Computed values

| compound | symmetry | system | theory | remark | spin population summed over all Al atoms [electrons] | spin population summed over all H atoms [electrons] | spin population summed over all O atoms [electrons] |
|---|---|---|---|---|---|---|---|
| alpha-Al2O3 | R-3c | interstitial H next to interstitial H, charge +1, spin 1/2, about C1 symmetry | PBEsol on HSE06 geometries | this charge is never the stable one | 0.02 | 0.52 | 0.46 |